Mg₆IrPd₂ (P3̄m1) was studied in r2SCAN, where its width of hyperbolic range equals 0.00 eV and its mean interband ε2 from 800 to 2500 nm equals 45.
AFI-type silica was studied in r2SCAN, where its mean Bader charge (Si) equals 3.37 e and its mean Bader charge (O) equals -1.69 e.
Bi11O16(PO4) (P1) was studied in r2SCAN, where its electron effective mass equals 6.10 m_e.
Cu14AlSi (Amm2) was studied in r2SCAN, where its states at the Fermi level per eV per atom of its element (Cu 3d) equals 0.10, its states at the Fermi level per eV per atom of its element (Al 3p) equals 0.33 and its states at the Fermi level per eV per atom of its element (Si 3p) equals 0.37.
BaSrIr2 (Amm2) was studied in r2SCAN, where its electrons per atom (filled shells, Ba 5p) equals 6.0, its band centre from the Fermi level (filled shells, Ba 5p) equals -13.50 eV, its electrons per atom (filled shells, Ir 5d) equals 8.3 and its band centre from the Fermi level (filled shells, Ir 5d) equals -2.47 eV.
YRuRhGe₂ (I4̄m2) was studied in r2SCAN, where its electrons per atom (filled shells, Y 4d) equals 1.9, its band centre from the Fermi level (filled shells, Y 4d) equals -2.74 eV, its electrons per atom (filled shells, Ru 4d) equals 7.5, its band centre from the Fermi level (filled shells, Ru 4d) equals -2.44 eV, its electrons per atom (filled shells, Rh 4d) equals 8.4 and its band centre from the Fermi level (filled shells, Rh 4d) equals -3.03 eV.
CaPd₄Au₈ (I4/mmm) was studied in r2SCAN, where its colour CIELAB (L*) equals 77, its colour CIELAB (a*) equals 0.00, its colour CIELAB (b*) equals 2 and its colour CIELAB (C*) equals 2.
CsIBr₄ (C2/c) was studied in r²SCAN+rVV10, where its formation energy equals -0.8 eV/atom.